Simulation summary

DFT (r2SCAN) run on Al₆NP₅ in Pmm2 finished: m_e* = 0.28 m₀
TASK run on CdCa₂P₂ in P3m1 finished: m_e* = 0.18 m₀
TASK run on SnZnNa₂Se₂S₂ in C2 finished: m_e* = 0.39 m₀
DFT (PBEsol) run on SnCdO₃ in Cmcm finished: m_e* = 0.14 m₀
DFT (PBEsol) run on MgCaSe₂ in R3̄m finished: m_e* = 0.41 m₀
DFT (PBEsol) run on ZnMg₃Se₃Te in Pm finished: m_e* = 0.16 m₀
DFT (LDA) run on Zn₅S₄Te in Imm2 finished: m_e* = 0.14 m₀
PBEsol+D3(BJ) run on AlIn₂P₂As in I4̄m2 finished: m_e* = 0.07 m₀
GFN1-xTB (tight binding) run on B4AsP3 in P-43m finished: m_e* = 0.44 m₀
DFT (r2SCAN) run on CdCa₄SrTe₆ in C2/m finished: m_e* = 1.01 m₀
DFT (r2SCAN) run on Al₇PAs₄Sb₂ in R3m finished: m_e* = 0.35 m₀
DFT (LDA) run on Zn₃Cd₂BeTe₆ in P3m1 finished: m_e* = 0.07 m₀
DFT (LDA) run on InAuHf in F4̄3m finished: m_e* = 0.31 m₀
r²SCAN+D4 run on Zn₂RbBO₃Cl₂ in R32 finished: m_e* = 0.49 m₀
DFT (PBEsol) run on CuRb₅Sb₂ in R3̄m finished: m_e* = 0.18 m₀
TASK run on CaBa₂F₆ in Immm (remark: doubtful) finished: m_e* = 2.13 m₀
DFT (LDA) run on Tl₂SnSe₂O₈ in R3̄m finished: m_e* = 0.51 m₀
hybrid DFT (HSE06) run on Cs5CuAs2 in R-3m finished: m_e* = 0.22 m₀
hybrid DFT (HSE06) run on In3P2As in P63mc finished: m_e* = 0.07 m₀
DFT (LDA) run on Zn₃AsBr₂Cl in Pm finished: m_e* = 0.17 m₀
DFT (r2SCAN) run on Mg₂Pb₂STe₂Se in Amm2 (remark: doubtful: the gap is so narrow that the bands may be inverted) finished: m_e* = 0.18 m₀
DFT (PBEsol) run on Cs2TeO4 in I-42m finished: m_e* = 0.83 m₀
DFT (r2SCAN) run on Tl₂Lu₂SSe₃ in P3m1 finished: m_e* = 0.38 m₀
DFT (PBEsol) run on Cs₅HF₄ in C2/m (remark: doubtful) finished: m_e* = 0.67 m₀
hybrid DFT (HSE06) run on LuHg₂AgSe₂S₂ in Cm finished: m_e* = 0.13 m₀
DFT (r2SCAN) run on Zn₂CdRbKSe₄ in Cm finished: m_e* = 0.21 m₀
DFT (r2SCAN) run on ZnCd₂MgSe₄ in Pm finished: m_e* = 0.14 m₀
r²SCAN+D3(BJ) run on MgV2Br6 in C2/m (remark: not the ground state) finished: m_e* = 1.55 m₀
DFT (PBEsol) run on Cu₂LiNaS₂ in Imm2 finished: m_e* = 0.14 m₀
DFT (r2SCAN) run on Zn₂HgMg₃S₂Se₄ in P1 finished: m_e* = 0.18 m₀
r²SCAN+D3(BJ) run on Pt₂SnS₄Se₂ in P3m1 finished: m_e* = 0.53 m₀
r²SCAN+D3(BJ)-ATM run on RuLuRbH₆ in F4̄3m finished: m_e* = 0.80 m₀